Calculations on an O vacancy near the interface of Al2O3 on cation-terminated In0.5Ga0.5As(001) (0.8 Å into the amorphous Al2O3 from interface 2, the lower cation-terminated (001) face of In0.5Ga0.5As against Al2O3, at a site bonded to 1 Al + 1 Ga + 1 In) with HSE06 (remark: one site in one model; one charge is only metastable; includes a wider rearrangement of the stack; this method missed its lab check) yield a trap energy ET − Ev in In0.5Ga0.5As band-edge reference, vertical transition -1 → -2 of 1.34 eV, an E(q = -2, geometry of q = -1) − E(q = -2, relaxed geometry) of 0.36 eV, a trap energy ET − Ev in In0.5Ga0.5As band-edge reference, vertical transition -2 → -1 of 0.59 eV, an E(q = -1, geometry of q = -2) − E(q = -1, relaxed geometry) of 0.39 eV and a ΔQ between the relaxed geometries of charge states -1 and -2 of 3.9 amu^½ Å.